Computed values

A surface Hf atom (bonded to 4 O and 2 F, and to Cl of the adsorbate; 1.0 Å below the adsorbate-free surface's top heavy atom) beside intact adsorbed BCl3 on fluorinated (001) surface of monoclinic HfO2 with a bridging F coverage of 7.6 nm⁻² (adsorbed at a surface density of 0.95 × 10¹⁴ per cm²) was studied in r²SCAN on r²SCAN+rVV10 geometries (remark: one of several forms of this termination; the surface is metastable, as it has a lower form; partly dissociated, with a bond stretched by over 18%), where its Bader charge on Hf in the ground state equals 2.67 e and its final-state partial charge on Hf from Bader analysis, including the charge of the core hole equals 2.80 e.